First-principles data

Formula; Case; Method; Remark; Result
Ge(100)-(2×1) slab fully Cl-capped at the dimers, one Cl per dimer atom; "etch step (*Ge)2GeCl2 → the surface without it + GeCl2(g) (GeCl2 leaving; once the site has reacted with 1 HCl), 1.28 nm² cell"; HSE06-D3(BJ)//r2SCAN+rVV10 with a ωB97M-V cluster correction; "r2SCAN+rVV10 missed its lab check on barriers; a lower path may exist; includes the strain of a crowded layer"; "energy barrier 1.66 eV; activation energy of the reverse reaction, measured from an intermediate 1.04 eV; Ea,overall (largest rise from any state to a later one, incl. desorption) 2.09 eV"
Ru_3 on Si(111) terminated with 1 ML CH3, counted as one CH3 per top Si atom; lowest form found, unreacted with the surface; rev-vdW-DF2; "the same calculation in r2SCAN+rVV10 missed its lab check; may include a change of the surface itself; an atom lies within the surface; includes the cost of raising sunken adatoms to the surface; rests on an intact structure that is metastable against reacting with the surface"; −E_form per atom of the adsorbed cluster, relative to isolated adatoms (positive = stable) -2.23 eV
clean TiN(100) surface; "reaction MoCl5 → MoCl4* + Cl* at a full inhibitor layer of butanal (bound by butanal → C4H7O* + ½ H2; 5.6 per nm²), less one molecule per cell,, 1.78 nm² cell"; r2SCAN+rVV10; "not checked against measurements; from a constrained structure, not a true saddle"; "transition-state energy relative to the separated reactants -1.45 eV; shift of the transition-state energy by the inhibitor, inhibited less uninhibited surface, each at its best site 4.18 eV"
monoclinic hafnium oxide; Tc-on-Hf substitution, net spin 1 μB at charge -2 and 0 μB at charge -3; r2SCAN + one-dimensional multiphonon theory with HSE06 coupling; "one charge is never the lowest (negative U); a lower electronic state was found; the carrier changes its orbital on the way; one vibration describes it poorly; such values missed their lab check badly, and real capture can be far faster"; direct non-radiative multiphonon capture cross-section for electrons at 300 K, defect initially in charge state -2 1.7e-23 cm²